| Crystal | Case | Method | Remark | Result |
|---|---|---|---|---|
| amorphous In-Ga-Zn-O (In:Ga:Zn = 2:1:3) | O atom (neighbours Zn at 1.93 Å (which has 4 O), Zn at 2.01 Å (4 O), In at 2.13 Å (6 O), Zn at 2.14 Å (4 O); H at 2.17 Å; 2.17 Å from the defect) with the most spin in its sphere at interstitial H (charge 0; as H on metal; nearest metals Zn at 1.6 Å, Zn at 1.7 Å, Zn at 1.9 Å, Zn at 3.2 Å and Zn at 3.2 Å) | r2SCAN | a learned potential made the glass; the structure isn't a minimum in HSE06; this form is never the stable one in HSE06 | atomic s spin population ρ_s in the PAW sphere 0.006 electrons; p-projected spin density integrated over the atomic PAW sphere 0.144 electrons |
| amorphous In-Ga-Zn-O (In:Ga:Zn = 3:2:1) | O atom (neighbours Zn at 1.93 Å (which has 4 O), Zn at 2.00 Å (4 O), In at 2.15 Å (6 O), In at 2.37 Å (6 O); H at 2.27 Å; 2.28 Å from the defect) at interstitial H (charge 0; as H on metal; nearest metals Zn at 1.7 Å, Ga at 2.5 Å, In at 2.8 Å, Ga at 2.9 Å and In at 2.9 Å) | HSE06 on r²SCAN geometries | a learned potential made the glass; this form is never the stable one in HSE06 | atomic s spin population ρ_s in the PAW sphere 0.008 electrons; p-projected spin density integrated over the atomic PAW sphere 0.215 electrons |
| amorphous InGaZnO4 quenched at 270 K/ps | In atom (neighbours O at 2.06, 2.07, 2.14, 2.14 and 2.20 Å; nearest metal Zn at 2.94 Å; 4.93 Å from the defect) at an O vacancy (charge +1; the missing O was bonded to 1 In and 3 Zn; nearest metals In at 1.8 Å, Zn at 2.2 Å, Zn at 2.4 Å, Zn at 2.5 Å and Ga at 3.5 Å) | r2SCAN | a learned potential made the glass; it may ionize in a larger cell; this form is never the stable one in HSE06 | atomic s spin population ρ_s in the PAW sphere 0.003 electrons; p-projected spin density integrated over the atomic PAW sphere 0.001 electrons; local d spin magnetization in the PAW sphere 0.001 electrons |
| amorphous In-Ga-Zn-O (In:Ga:Zn = 1:3:2) | Ga atom (neighbours O at 1.77, 1.80 and 1.88 Å; nearest metal Ga at 2.87 Å; 1.7 Å from the defect) at an O vacancy (charge +1; the missing O was bonded to 3 Ga; nearest metals Ga at 1.7 Å, Ga at 1.9 Å, Ga at 2.2 Å, Ga at 3.4 Å and Ga at 3.5 Å) | r2SCAN | a learned potential made the glass; this form is never the stable one in HSE06 | atomic s spin population ρ_s in the PAW sphere 0.020 electrons; p-projected spin density integrated over the atomic PAW sphere 0.047 electrons; local d spin magnetization in the PAW sphere 0.015 electrons |
| amorphous gallium zinc oxide with an atomic Ga:Zn ratio of 1:2 | O atom (neighbours Zn at 1.92 Å (which has 3 O), Zn at 1.93 Å (4 O), Zn at 1.96 Å (4 O), Zn at 2.05 Å (5 O); 3.56 Å from the defect) at an O vacancy (charge +1; the missing O was bonded to 1 Ga and 3 Zn; nearest metals Zn at 2.0 Å, Zn at 2.1 Å, Zn at 2.3 Å, Zn at 3.0 Å and Ga at 3.0 Å) | r2SCAN | a learned potential made the glass; this form is never the stable one in HSE06 | atomic s spin population ρ_s in the PAW sphere 0.004 electrons; p-projected spin density integrated over the atomic PAW sphere 0.045 electrons |
| amorphous In-Ga-Zn-O (In:Ga:Zn = 5:1:3) | O atom (neighbours Ga at 1.82 Å (which has 3 O), Zn at 2.01 Å (5 O), Zn at 2.02 Å (5 O), In at 2.40 Å (6 O); 2.68 Å from the defect) at an O vacancy (charge +1; the missing O was bonded to 2 In, 1 Ga and 1 Zn; nearest metals Ga at 1.8 Å, Zn at 2.0 Å, In at 2.5 Å, In at 3.0 Å and Ga at 3.5 Å) | LAK on r²SCAN geometries | a learned potential made the glass; this form is never the stable one in HSE06 | atomic s spin population ρ_s in the PAW sphere 0.003 electrons; p-projected spin density integrated over the atomic PAW sphere 0.060 electrons |
| amorphous In-Ga-Zn-O (In:Ga:Zn = 2:3:1) | Ga atom (neighbours O at 1.87, 1.88, 1.96 and 2.12 Å; nearest metal Ga at 2.86 Å; 1.92 Å from the defect) with the most spin in its sphere at an O vacancy (charge +1; the missing O was bonded to 1 In and 2 Ga; nearest metals Ga at 1.9 Å, In at 2.6 Å, Ga at 2.8 Å, In at 3.2 Å and Ga at 3.5 Å) | LAK on r²SCAN geometries | a learned potential made the glass; it may ionize in a larger cell; this form is never the stable one in HSE06 | atomic s spin population ρ_s in the PAW sphere 0.103 electrons; p-projected spin density integrated over the atomic PAW sphere 0.072 electrons; local d spin magnetization in the PAW sphere 0.001 electrons |
| amorphous Ga-Zn oxide (Ga:Zn = 1:1) | Ga atom (neighbours O at 1.80, 1.82 and 1.83 Å; nearest metal Ga at 3.06 Å; 1.78 Å from the defect) at an O vacancy (charge +1; the missing O was bonded to 3 Ga; nearest metals Ga at 1.8 Å, Ga at 2.0 Å, Ga at 2.1 Å, Zn at 3.3 Å and Zn at 3.6 Å) | HSE06 on r²SCAN geometries | a learned potential made the glass; this form is never the stable one in HSE06 | atomic s spin population ρ_s in the PAW sphere 0.012 electrons; p-projected spin density integrated over the atomic PAW sphere 0.028 electrons; local d spin magnetization in the PAW sphere 0.014 electrons |
| amorphous indium zinc oxide with an atomic In:Zn ratio of 1:2 | In atom (neighbours O at 2.11, 2.15, 2.17, 2.19 and 2.20 Å; H at 2.39 Å; nearest metal In at 3.28 Å; 2.39 Å from the defect) at interstitial H (charge 0; as H on metal; nearest metals Zn at 1.7 Å, In at 2.4 Å, Zn at 2.8 Å, In at 2.9 Å and Zn at 3.1 Å) | r2SCAN | a learned potential made the glass; the structure isn't a minimum in HSE06; this form is never the stable one in HSE06 | atomic s spin population ρ_s in the PAW sphere -0.003 electrons; p-projected spin density integrated over the atomic PAW sphere 0.000 electrons; local d spin magnetization in the PAW sphere 0.005 electrons |
| amorphous In-Ga-Zn-O (In:Ga:Zn = 4:1:1) | H atom (neighbours In at 2.20 Å (which has 6 O); nearest O at 2.30 and 2.39 Å) with the most spin in its sphere at interstitial H (charge 0; as H on metal; nearest metals In at 2.2 Å, In at 2.6 Å, Ga at 2.6 Å, In at 2.7 Å and In at 3.0 Å) | LAK on r²SCAN geometries | a learned potential made the glass; the structure isn't a minimum in HSE06; this form is never the stable one in HSE06 | atomic s spin population ρ_s in the PAW sphere 0.296 electrons |
| amorphous In-Ga-Zn-O (In:Ga:Zn = 1:1:2) | In atom (neighbours O at 2.09, 2.15, 2.18, 2.25 and 2.28 Å; nearest metal Zn at 2.80 Å; 2.13 Å from the defect) at an O vacancy (charge +1; the missing O was bonded to 1 In, 1 Ga and 2 Zn; nearest metals Ga at 1.9 Å, Zn at 1.9 Å, In at 2.1 Å, Zn at 2.4 Å and In at 3.3 Å) | LAK on r²SCAN geometries | a learned potential made the glass; it may ionize in a larger cell; this form is never the stable one in HSE06 | atomic s spin population ρ_s in the PAW sphere 0.004 electrons; p-projected spin density integrated over the atomic PAW sphere 0.010 electrons; local d spin magnetization in the PAW sphere 0.007 electrons |
| amorphous indium gallium oxide with an atomic In:Ga ratio of 1:2 | O atom (neighbours Ga at 1.84 Å (which has 4 O), Ga at 1.85 Å (4 O), In at 2.20 Å (4 O); 3.03 Å from the defect) at an O vacancy (charge +1; the missing O was bonded to 1 In and 2 Ga; nearest metals Ga at 1.7 Å, In at 2.1 Å, Ga at 2.5 Å, In at 3.1 Å and Ga at 3.6 Å) | HSE06 on r²SCAN geometries | a learned potential made the glass; this form is never the stable one in HSE06 | atomic s spin population ρ_s in the PAW sphere 0.009 electrons; p-projected spin density integrated over the atomic PAW sphere 0.064 electrons |
| amorphous In-Ga oxide (In:Ga = 3:1) | In atom (neighbours O at 2.07, 2.07, 2.16, 2.29 and 2.29 Å; nearest metal Ga at 3.01 Å; 2.13 Å from the defect) at an O vacancy (charge +1; the missing O was bonded to 2 In and 1 Ga; nearest metals Ga at 1.8 Å, In at 2.1 Å, In at 2.7 Å, In at 2.9 Å and In at 3.7 Å) | HSE06 on r²SCAN geometries | a learned potential made the glass; this form is never the stable one in HSE06 | atomic s spin population ρ_s in the PAW sphere 0.013 electrons; p-projected spin density integrated over the atomic PAW sphere 0.018 electrons; local d spin magnetization in the PAW sphere 0.013 electrons |
| amorphous Ga-Zn oxide (Ga:Zn = 1:5) | Ga atom (neighbours O at 1.84, 1.90 and 1.92 Å; H at 1.57 Å; nearest metal Zn at 2.81 Å; 1.57 Å from the defect) at an O vacancy holding one H (charge 0; as H on metal; the missing O was bonded to 1 Ga and 2 Zn; nearest metals Ga at 1.6 Å, Zn at 2.1 Å, Zn at 2.9 Å, Zn at 3.1 Å and Zn at 3.5 Å) | LAK on r²SCAN geometries | a learned potential made the glass; this form is never the stable one in HSE06 | atomic s spin population ρ_s in the PAW sphere 0.002 electrons; p-projected spin density integrated over the atomic PAW sphere 0.005 electrons; local d spin magnetization in the PAW sphere 0.000 electrons |
| amorphous In-Ga-Zn-O (In:Ga:Zn = 2:1:1) | Ga atom (neighbours O at 1.83, 1.84 and 1.88 Å; nearest metal Zn at 2.89 Å; 1.74 Å from the defect) at an O vacancy (charge +1; the missing O was bonded to 1 In, 1 Ga and 1 Zn; nearest metals Ga at 1.7 Å, In at 1.9 Å, Zn at 2.0 Å, Ga at 3.2 Å and Zn at 3.5 Å) | HSE06 on r²SCAN geometries | a learned potential made the glass; this form is never the stable one in HSE06 | atomic s spin population ρ_s in the PAW sphere 0.039 electrons; p-projected spin density integrated over the atomic PAW sphere 0.057 electrons; local d spin magnetization in the PAW sphere 0.013 electrons |
| amorphous In-Ga-Zn-O (In:Ga:Zn = 1:3:6) | Zn atom (neighbours O at 1.97, 1.99, 2.00 and 2.03 Å; nearest metal Zn at 2.82 Å; 2.4 Å from the defect) at an O vacancy (charge +1; the missing O was bonded to 2 Ga and 1 Zn; nearest metals Ga at 1.1 Å, Ga at 2.1 Å, Zn at 2.4 Å, Zn at 3.1 Å and Zn at 3.6 Å) | LAK on r²SCAN geometries | a learned potential made the glass; this form is never the stable one in HSE06 | atomic s spin population ρ_s in the PAW sphere -0.002 electrons; p-projected spin density integrated over the atomic PAW sphere -0.002 electrons; local d spin magnetization in the PAW sphere 0.001 electrons |
| amorphous In-Ga-Zn-O (In:Ga:Zn = 2:1:2) | Zn atom (neighbours O at 1.91, 1.94 and 1.96 Å; nearest metal Zn at 2.82 Å; 1.89 Å from the defect) at an O vacancy (charge +1; the missing O was bonded to 2 In and 2 Zn; nearest metals Zn at 1.8 Å, Zn at 1.9 Å, In at 2.2 Å, In at 2.6 Å and Ga at 3.3 Å) | r2SCAN | a learned potential made the glass; it may ionize in a larger cell; this form is never the stable one in HSE06 | atomic s spin population ρ_s in the PAW sphere 0.034 electrons; p-projected spin density integrated over the atomic PAW sphere 0.040 electrons; local d spin magnetization in the PAW sphere 0.012 electrons |
| amorphous In-Ga-Zn oxide (In:Ga:Zn = 1:2:1) | In atom (neighbours O at 2.03, 2.12, 2.19 and 2.20 Å; nearest metal Ga at 3.16 Å; 3.3 Å from the defect) with the most spin in its sphere at an O vacancy holding one H (charge 0; as H on metal; the missing O was bonded to 1 In and 2 Ga; nearest metals Ga at 1.9 Å, In at 2.1 Å, Ga at 2.6 Å, Zn at 2.7 Å and In at 3.3 Å) | r2SCAN | a learned potential made the glass; this form is never the stable one in HSE06 | atomic s spin population ρ_s in the PAW sphere 0.075 electrons; p-projected spin density integrated over the atomic PAW sphere 0.083 electrons; local d spin magnetization in the PAW sphere 0.009 electrons |
| amorphous gallium zinc oxide with an atomic Ga:Zn ratio of 5:1 | O atom (neighbours Ga at 1.80 Å (which has 3 O), Ga at 1.91 Å (5 O), Zn at 1.95 Å (5 O); 2.93 Å from the defect) at an O vacancy holding one H (charge 0; as H on metal; the missing O was bonded to 3 Ga; nearest metals Ga at 1.9 Å, Ga at 1.9 Å, Ga at 2.0 Å, Ga at 3.6 Å and Zn at 3.7 Å) | LAK on r²SCAN geometries | a learned potential made the glass; this form is never the stable one in HSE06 | atomic s spin population ρ_s in the PAW sphere 0.006 electrons; p-projected spin density integrated over the atomic PAW sphere 0.053 electrons |
| amorphous In-Ga-Zn-O (In:Ga:Zn = 5:1:6) | O atom (neighbours Zn at 2.02 Å (which has 4 O), Zn at 2.03 Å (4 O), In at 2.21 Å (6 O), In at 2.31 Å (5 O); 3.19 Å from the defect) at an O vacancy (charge +1; the missing O was bonded to 2 In and 2 Zn; nearest metals In at 2.0 Å, Zn at 2.0 Å, In at 2.5 Å, Zn at 2.7 Å and Zn at 3.1 Å) | HSE06 on r²SCAN geometries | a learned potential made the glass; it may ionize in a larger cell; this form is never the stable one in HSE06 | atomic s spin population ρ_s in the PAW sphere 0.007 electrons; p-projected spin density integrated over the atomic PAW sphere 0.029 electrons |
| amorphous In-Ga-Zn-O (In:Ga:Zn = 3:1:2) | O atom (neighbours Zn at 2.12 Å (which has 5 O), In at 2.14 Å (6 O), In at 2.23 Å (4 O), In at 2.25 Å (6 O); 3.32 Å from the defect) at an O vacancy (charge +1; the missing O was bonded to 2 In, 1 Ga and 1 Zn; nearest metals In at 1.7 Å, In at 1.9 Å, Ga at 2.2 Å, Zn at 3.0 Å and Ga at 3.4 Å) | LAK on r²SCAN geometries | a learned potential made the glass; it may ionize in a larger cell; this form is never the stable one in HSE06 | atomic s spin population ρ_s in the PAW sphere 0.005 electrons; p-projected spin density integrated over the atomic PAW sphere 0.047 electrons |
| amorphous In-Ga-Zn oxide (In:Ga:Zn = 4:2:3) | In atom (neighbours O at 2.04, 2.18, 2.20, 2.24, 2.31 and 2.31 Å; nearest metal Zn at 3.18 Å; 5.31 Å from the defect) at an O vacancy (charge +1; the missing O was bonded to 1 In, 1 Ga and 1 Zn; nearest metals Ga at 1.9 Å, Zn at 2.3 Å, In at 2.6 Å, Zn at 3.0 Å and In at 3.5 Å) | LAK on r²SCAN geometries | a learned potential made the glass; it may ionize in a larger cell; this form is never the stable one in HSE06 | atomic s spin population ρ_s in the PAW sphere 0.002 electrons; p-projected spin density integrated over the atomic PAW sphere 0.002 electrons; local d spin magnetization in the PAW sphere 0.001 electrons |
| amorphous indium gallium oxide with an atomic In:Ga ratio of 1:5 | Ga atom (neighbours O at 1.83, 1.85 and 1.87 Å; nearest metal Ga at 2.71 Å; 1.9 Å from the defect) with the most spin in its sphere at an O vacancy (charge +1; the missing O was bonded to 3 Ga; nearest metals Ga at 1.5 Å, Ga at 1.9 Å, Ga at 2.1 Å, Ga at 3.2 Å and Ga at 3.5 Å) | HSE06 on r²SCAN geometries | a learned potential made the glass; this form is never the stable one in HSE06 | atomic s spin population ρ_s in the PAW sphere 0.116 electrons; p-projected spin density integrated over the atomic PAW sphere 0.130 electrons; local d spin magnetization in the PAW sphere 0.006 electrons |
| amorphous In-Ga-Zn-O (In:Ga:Zn = 1:4:1) | In atom (neighbours O at 2.08, 2.11, 2.14, 2.15 and 2.23 Å; nearest metal Ga at 3.08 Å; 2.6 Å from the defect) at an O vacancy (charge +1; the missing O was bonded to 3 In and 1 Ga; nearest metals Ga at 1.9 Å, In at 2.3 Å, In at 2.6 Å, In at 2.6 Å and Ga at 3.2 Å) | LAK on r²SCAN geometries | a learned potential made the glass; this form is never the stable one in HSE06 | atomic s spin population ρ_s in the PAW sphere 0.005 electrons; p-projected spin density integrated over the atomic PAW sphere -0.001 electrons; local d spin magnetization in the PAW sphere 0.000 electrons |